Simulation summary

DFT (LDA) run on rhombohedral Ta₃WCo₈ (space group R3m, No. 160), no spin finished: density of states within about 0.4 eV of the Fermi energy = 1.489 states/eV per atom
SOGGA11 run on orthorhombic Ta₆W₅Ru (space group Immm, No. 71) finished: formation enthalpy = -0.18 eV per atom